| Compound | System | Functional | Remark | Result |
|---|---|---|---|---|
| uncovered (0001) face of cobalt | surface Co atom (bonded to 9 Co, and to Mo of the adsorbate; 0.2 Å below the adsorbate-free surface's top heavy atom) beside reacted MoCl5 (split into Cl4Mo (on Co) and Cl (on Co)), coverage 1.19 per nm² | r2SCAN on r2SCAN+rVV10 geometries | other products may be lower | initial-state Bader charge of Co (no core hole) -0.28 e; net Bader charge of the core-ionized cobalt atom, core-hole charge included -0.32 e; Co atomic spin moment (ground state) 1.43 μB; local spin moment of Co in the presence of the core hole 0.37 μB |
| Si-terminated bare CoSi2(111) surface (outermost trilayer Si-Co-Si) | surface Co atom (bonded to 7 Si, and to S of the adsorbate; 0.7 Å below the adsorbate-free surface's top heavy atom) beside reacted SOCl2 (split into OS (on Co and Si) and 2 × Cl (on Co and Si)), coverage 0.91 per nm² | r2SCAN on r2SCAN+rVV10 geometries | other products may be lower | initial-state Bader charge of Co (no core hole) -1.00 e; net Bader charge of the core-ionized cobalt atom, core-hole charge included -0.73 e |